{"compound": "rhombohedral Pb3 Pt1 S7 Te1", "space_group": "R3m", "method": "PBEsol", "remark": "without LO-TO splitting", "top zone-centre optical mode [cm^-1]": 327}
{"compound": "CaIrGe3", "space_group": "I4mm", "method": "SG4", "electronic density of states near the Fermi level (within about 0.2 eV) [states/eV per atom]": 0.340}
{"compound": "monoclinic lithium scandium tantalum oxide LiSc2TaO6", "space_group": "P21/c", "method": "vdW-DF", "remark": "doubtful: it includes the strain energy of another functional's geometry", "formation energy per atom [eV atom⁻¹]": -3.29}
{"compound": "scheelite-type strontium tungstate", "method": "optPBE-vdW", "computed bandgap [eV]": 4.30}
{"compound": "tetragonal Ta-Ru-Ni-Cu compound TaRuNiCu", "space_group": "I-4m2", "method": "PBEsol", "bulk elastic modulus [GPa]": 242}
{"compound": "MgPb2Ge2S5", "space_group": "R3m", "system": "on the lattice of MgPb2Sn2S5", "method": "OFR2", "computed bandgap [eV]": 0.81}
{"compound": "rhombohedral Ge1 S2 Sr1", "space_group": "R-3m", "method": "r2SCAN", "lowest zone-center optical phonon frequency (negative if imaginary) [cm^-1]": -74.64}
{"compound": "HfSnSe3S", "space_group": "Cm", "method": "rVV10", "formation energy per atom [eV atom⁻¹]": -0.85}
{"compound": "rhombohedral I1 P1 Rb4", "space_group": "R-3m", "method": "PBEsol", "volume per atom [Å³ per atom]": 48.6}
{"compound": "trigonal magnesium cadmium zinc oxide Mg3CdZn2O6", "space_group": "P3m1", "method": "PBEsol", "computed Eg (direct) [eV]": 0.580}
{"compound": "tetragonal Sr-Co-Au compound Sr4CoAu", "space_group": "P4/mmm", "method": "PBEsol+DMFT", "largest long-lived d-shell local moment in the paramagnetic state [μB]": 1.030, "max. instantaneous d moment [μB]": 1.383, "mass enhancement m*/m": 2.135}
{"compound": "rhombohedral As1 Ga5 N1 P3", "space_group": "R3m", "method": "optB88-vdW", "remark": "doubtful: it includes the strain energy of another functional's geometry", "formation energy per atom [eV atom⁻¹]": -0.28}